Simulation summary

[r2SCAN molecular dynamics] rearranged form of hydroxylated hexagonal La2O3(0001), with OH, recoil ejection of OH from the surface, OH with 2 O-La bonds to the surface given a translational kick straight out along the normal, its O starting 0.76 Å under the highest atom, in a 1.20 nm² cell at 0 K (remark: not checked against measurements): est. post-escape outward K.E. of OH (recoil energy 8.102 eV) = 2.22 eV
[HSE06 hybrid DFT] undercoordinated Si site (three C neighbors, one dangling bond) to which S has been added near the boundary between SiO2 and the polar planes of 4H-SiC, 0.8 Å into the 4H-SiC from its (0001) silicon-face interface with SiO2 (interface 1) (remark: one site in one model; the site was built around H, so may be tight; a lower structure may be missing; the passivant also bonds to other atoms; its rebonding leaves an atom further out short of a bond; not checked against measurements): dissociation energy for release of a free S atom, defect charge q = 0 in both initial and final states = 2.51 eV
[r2SCAN meta-GGA] C-type Y2O3, Si_{Y}–Ca_{Y}, charge +1, C1 symmetry, local vibrational mode: the 3rd highest of 4, mainly a stretch of O-Si (remark: its lab check passed, but had no case like this): wave number within the harmonic approximation = 767 cm-1, harmonic wavenumber for ²⁸Si → ³⁰Si isotopic substitution at the Si atom of the defect = 759 cm-1
[HISS] an O vacancy with added N near the interface of amorphous SiO2 on amorphous InGaZnO4 (model 2), 1.3 Å into the amorphous InGaZnO4 from interface 2 (remark: one site in one model; a metastable level in HSE06; the glass itself may hold the carrier; the defect moves or rebonds away from this site; includes a wider rearrangement of the stack; the same calculation in HSE06 missed its lab check): (+2/+1) charge transition level above the a-InGaZnO4 VBM = 2.80 eV
[DFT-LDA] wurtzite AlN with Mg on 16.7% of the cation sites and Ti on 16.7% of the cation sites, (0001) film at -3% biaxial strain, one quasi-random Al32Mg8Ti8N48 cell, uniform polarization reversal through the layered hexagonal structure (remark: not checked against measurements): energy barrier for polarization reversal = 465.2 meV per formula unit, energy offset of the reversed-polarization state from the starting state, without dopant migration = -1.0 meV per formula unit, spontaneous polarisation along c, taken as half the switched charge = 141.8 μC cm⁻²
[RPBE on rescaled r2SCAN geometries] NbP (space group I41md), unsupported (100) film with a thickness of 0.67 nm, made, 4 layers of atoms, upper face decorated with ordered nitrogen adatoms (2.6 nm⁻²), J ∥ [010], T = 300 K (remark: not checked against measurements; functionals differ widely on its moments): ballistic conductance per width G/W at -0.2 eV relative to the Fermi level = 3.35 G₀/nm, ballistic conductance per width G/W at -0.1 eV relative to the Fermi level = 3.42 G₀/nm, ballistic conductance per width G/W at +0.1 eV relative to the Fermi level = 2.74 G₀/nm, ballistic conductance per width G/W at +0.2 eV relative to the Fermi level = 2.88 G₀/nm
[HSE06 (partly with r2SCAN force constants) + T-matrix and Boltzmann transport] rock-salt MgO, point defect Cu_{Mg}, 1 × 10²⁰ cm⁻³ neutral defects, each with 1 unpaired spin, at 300 K within the RTA (remark: the same calculation in r2SCAN missed its lab check; leaves out scattering by the defect's spin or reorientation; from a small supercell, whose images affect the defect strongly): cut-off frequency below which phonon modes account for 50% of the lattice heat conduction = 7.0 THz, phonon MFP Λ at κ_cum/κ_L = 50% = 25 nm
[LAK on r2SCAN geometries] amorphous Ga-Zn mixed oxide with a molar Ga-to-Zn ratio of 2:1, O atom (bonded to 2 Ga and 2 Zn; 2.42 Å from the defect) at interstitial H (charge -1; as H on metal; nearest metals Ga at 1.7 Å, Zn at 1.8 Å, Ga at 2.2 Å, Zn at 3.0 Å and Ga at 3.1 Å) (remark: such values missed their lab check; a learned potential made the glass; usually not the lowest form at this charge): ¹⁷O quadrupolar coupling constant C_Q = -2.82 MHz
[transition-state theory with Eckart tunneling on CCSD(T)//ωB97X-D3(BJ)] gas-phase conversion of SiH2I2 to PH2SiHI2 via protonolysis by PH3 with release of H2 (remark: the same calculation in ωB97M-V missed its lab check on rates; its basis overbinds saddles with such heavy atoms, so the barrier is probably too low): log₁₀[k_∞(100 °C)/(cm³ molec⁻¹ s⁻¹)] = -45.0, log₁₀[k_∞(200 °C)/(cm³ molec⁻¹ s⁻¹)] = -38.6, log₁₀[k_∞(300 °C)/(cm³ molec⁻¹ s⁻¹)] = -34.3, log₁₀[k_∞(400 °C)/(cm³ molec⁻¹ s⁻¹)] = -31.1
[PBEsol with a finer k-mesh on r2SCAN+rVV10 geometries] shorted FeCAP made of (001)-oriented Pca21 Hf0.5Zr0.5O2 and W(110) electrodes, 8 cation planes thick, ordered alloy, bcc W strained to fit the film, single domain, polarization counted from cubic fluorite, with Ge in place of all the outermost cations at its top interface, at the bottom electrode (remark: the same calculation in r2SCAN+rVV10 missed its lab check; an interface reacted; includes any change in the interface's bonding): Φ_n(P away from electrode) − Φ_n(P toward electrode) = -0.52 eV
[rev-vdW-DF2] SiH3SiH2SiH2 adsorbed on (112)-oriented, Si-terminated tetragonal MoSi2 after prior adsorption of 14.5 F atoms/nm², simulation cell of 1.24 nm² in the surface plane (remark: the surface itself rearranges; the layer rearranges into a higher form than its reference, and a lower one may exist; the layer has a lower arrangement that the search missed; may include a further rebuilding of the surface): Bader charge on the adsorbate (net) = 0.33 e, adsorption-induced work function change = -0.74 eV, ω_max of the adsorbate (harmonic) = 2216 cm-1
[r2SCAN on r2SCAN+rVV10 geometries] HfS2(P-3m1):Re_Hf 11.1%, 1.7×10²¹ cm⁻³, neutral dopants periodically arranged in the layered bulk, cell fixed to the undoped r2SCAN+rVV10 one, spin-orbit interaction omitted (remark: not checked against measurements): Re share of the CB edge = 23 %, conduction-band-edge spin splitting ΔE_c (minority − majority) = -0.451 eV
[HSE06 hybrid DFT] O vacancy close to the o-HfO2(100)/a-SiO2 heterointerface, a-SiO2 side, 3.3 Å from interface 2, site with 2 Si nearest neighbors (remark: one site in one model; this method missed its lab check): one third of the trace of the 29Si hyperfine tensor A, atom with the most spin, charge state +1 = -272.5 MHz
[RPBE-D3(0) on r2SCAN+rVV10 geometries] single H atom on suspended graphene containing a 21.8° pentagon-heptagon tilt grain boundary (remark: barely checked against measurements): adsorption energy E_ads at the most favourable site (referenced to the free atom, positive means bound) = 1.76 eV, E_ads(½ H2) at the deepest site = 0.53 eV, ΔE vs a pristine-sheet adatom (deepest site) = -0.93 eV
[rev-vdW-DF2] reaction Ti(C6H6)2(g) + 2 SiHCl3(g) → TiSi(s) + 2 C6H6(g) + SiCl4(g) + 2 HCl(g) (remark: this method missed its lab check, putting depositions too far uphill): electronic energy change of the reaction, ΔE = 0.04 eV, Δ_rG at 200 °C, p_i = 1 bar for every gas = -1.12 eV, Δ_rG at 300 °C, p_i = 1 bar for every gas = -1.35 eV, Δ_rG at 400 °C, p_i = 1 bar for every gas = -1.59 eV
[RPBE//rev-vdW-DF2] dissociation of adsorbed (CH3)3CNH2 into adsorbed CH3C(CH2)(CH3)NH2 and H on NH-precovered Mo(110) (10.7 NH per nm²), simulation cell of 1.12 nm² in the surface plane: transition-state energy relative to the gas-phase reactant = 2.15 eV, transition-state energy relative to that on the clean surface, both referenced to the gas phase = 1.65 eV
[r2SCAN+rVV10//rev-vdW-DF2] cyclo-CH2CHCHCHCHCH/RuAl(110) (Al/Ru termination) (remark: the same calculation in rev-vdW-DF2 missed its lab check; the slab's lower magnetic state isn't used): formation energy w.r.t. CH4(g) + H2(g) = 5.22 eV
[RPBE//rev-vdW-DF2] reaction HfH(cyclo[CCHCHCHCH])Cp(NH)Cl* → HfH(cyclo[CCHCHCHCH])CpCl* + NH* on Hf/N-terminated HfN(100) (remark: this method puts whole depositions too far uphill): reaction energy at infinite separation of the adsorbed species = 1.34 eV
[r2SCAN meta-GGA] amorphous Ga-Zn oxide (Ga:Zn = 1:5), Zn atom (neighbours O at 1.96, 1.96, 2.03 and 2.14 Å; nearest metal Zn at 2.88 Å), defect-free, quenched sample 7 (remark: not checked against measurements; a learned potential made the glass): initial-state ΔBE(Zn 1s) vs. the Zn mean in the defect-free film = 0.14 eV
[r2SCAN+rVV10//rev-vdW-DF2] HCl adsorbed on Si-terminated PtSi(011) (axes b < a < c) precovered with 7.6 Pt per nm², 1.58 nm² cell (remark: the same calculation in rev-vdW-DF2 missed its lab check on clean surfaces; an adsorbed state may be short-lived; the layer has a lower arrangement that the search missed; it binds differently on the clean surface): ΔΔE_ads vs. clean surface (positive = weaker binding) = -0.16 eV
[RPBE//r2SCAN+rVV10] dimerized Si(100)-(2×1) with one terminal Si-H bond per dimer atom, etch step (*Si)2(*SiH)SiF + HF(g) + H2O(g) → (*Si)2SiF2 + *SiH2 + H2O(g) (HF breaking the Si-Si dimer bond, with H2O as the proton's relay; biaxially strained by +2%), periodic slab with a lateral area of 1.23 nm² (remark: not checked against measurements): total binding energy of the two coadsorbed reactants relative to the free molecules and surface (negative if bound) = -0.33 eV
[r2SCAN meta-GGA] amorphous In-Ga mixed oxide with a molar In-to-Ga ratio of 1:2, O atom (bonded to 1 In and 2 Ga; 3.88 Å from the defect) at interstitial H (charge -1; as a hydroxyl; nearest metals In at 2.5 Å, In at 2.5 Å, In at 2.5 Å, Ga at 2.9 Å and Ga at 3.1 Å) (remark: not checked against measurements; a learned potential made the glass; metals trap two of the electrons, and in HSE06 such forms are almost never as stable as charge +1; includes a lasting rearrangement of the glass; without the cell's charged background, about 0.2 eV higher per unit of positive charge; with the core hole its sign may differ): initial-state ΔBE(O 1s) vs. the O mean in the defect-free film = -0.19 eV, O 1s BE shift (initial state only, same atom, defective minus pristine) = -0.02 eV
[LAK on r2SCAN geometries] amorphous 1:4:1 indium-gallium-zinc oxide, O atom (bonded to 1 In and 3 Ga at 1.88 to 2.45 Å), non-defective cell, melt-quench realization 7 (remark: such values missed their lab check; a learned potential made the glass): ¹⁷O quadrupolar coupling constant C_Q = -3.22 MHz
[RPBE] Zr at the Cu/rock-salt TaN coincidence interface (Cu(111) ∥ TaN(111), Ta-terminated), interfacial solute density of one atom per 0.72 nm², 13:9 surface cells in coincidence at 13.9°, TaN side strained by -2.3% and -2.3% (remark: the same calculation in r2SCAN missed its lab check; an idealized interface, with no sites tried inside the TaN; the partner has distorted; the conductor would break within itself first): Rice-Wang change in work of separation per solute atom, solute on the TaN fracture surface (negative if embrittling) = 0.33 eV
[rev-vdW-DF2] NiCl2 adsorbed on the mixed aluminum/nickel-terminated (110) face of NiAl already covered with 7.5 chlorine atoms per square nanometer, simulation cell of 0.94 nm² in the surface plane (remark: an adsorbed state may be short-lived): Bader charge on the adsorbate (net) = -1.05 e, adsorption-induced work function change = 0.45 eV, ω_max of the adsorbate (harmonic) = 407 cm-1
[PBE0-D3(BJ)//ωB97X-D3(BJ)] reactant complex of the gas-phase oxidative addition Ru(tmm)(CO)2 + SiHCl3 → RuH(SiCl3)(tmm)(CO)2, singlet; tmm: trimethylenemethane (remark: not checked against measurements): relative enthalpy ΔH at 298 K (isolated reactants taken as zero) = -59.2 kJ/mol
[HSE06 on r2SCAN geometries] amorphous In-Ga-Zn oxide (In:Ga:Zn = 1:2:1), O atom (bonded to 2 Ga and 1 Zn; 2.95 Å from the defect) at interstitial H (charge +1; as a hydroxyl; nearest metals Ga at 2.5 Å, In at 2.7 Å, In at 3.0 Å, Zn at 3.0 Å and Ga at 3.1 Å) (remark: such values missed their lab check; a learned potential made the glass): ¹⁷O quadrupolar coupling constant C_Q = 5.09 MHz
[DD-PBE0 on HSE06 geometries] zinc-blende GaAs (space group F-43m), Ga on As's site next to N on As's site, charge -1, spin 1/2, about C1 symmetry, nucleus: Ga with 3 As at 2.44 to 2.48 Å and 1 Ga at 2.50 Å, 2.5 Å from the atom with the most spin: N↑ − N↓ in the atom's Voronoi cell = 0.165 electrons
[r2SCAN meta-GGA] Zr substituting for Ni in amorphous Ni50Zr50, arithmetic mean over sites (remark: not checked against measurements; a learned potential made the glass; only 2 sites gave a value): substitution energy relative to bulk Zr and bulk Ni = 1.84 eV
[LAK on r2SCAN geometries] amorphous 2:1:2 indium-gallium-zinc oxide, Zn atom (neighbours O at 1.91, 1.99 and 1.99 Å; H at 1.76 Å; nearest metal In at 2.93 Å; 1.76 Å from the defect) at an O vacancy with one H 3.3 Å away (charge 0; as H on metal; the missing O was bonded to 1 In, 1 Ga and 1 Zn; the metals nearest to the vacant site are In at 1.7 Å, Zn at 2.1 Å, In at 2.2 Å, Ga at 3.4 Å and In at 3.5 Å) (remark: not checked against measurements; a learned potential made the glass; the isotropic part lacks core polarization; this form is never the stable one in HSE06): isotropic ⁶⁷Zn hyperfine coupling constant = -14.5 MHz, ⁶⁷Zn HFC tensor principal value of least magnitude = -12.5 MHz, intermediate-magnitude principal value of the ⁶⁷Zn hyperfine tensor = -14.2 MHz, ⁶⁷Zn hyperfine principal value (largest in magnitude) = -16.9 MHz
[optB88-vdW//rev-vdW-DF2] Ir(acac)(CO) adsorbed on the Ir(100) surface, acac: acetylacetonate (remark: the same calculation in rev-vdW-DF2 missed its lab check): energy of formation from Ir(s), CH4(g), H2O(g) and H2(g) = 4.83 eV
[r2SCAN+rVV10//rev-vdW-DF2] further I atom added to Rh(111) with an existing I coverage of 5.0 atoms nm⁻², simulation cell of 1.01 nm² in the surface plane (remark: the same calculation in rev-vdW-DF2 missed its lab check on clean surfaces; the slab's lower magnetic state isn't used): adsorption energy, with more negative values meaning stronger binding = -2.41 eV, ΔΔE_ads vs. clean surface (positive = weaker binding) = 1.21 eV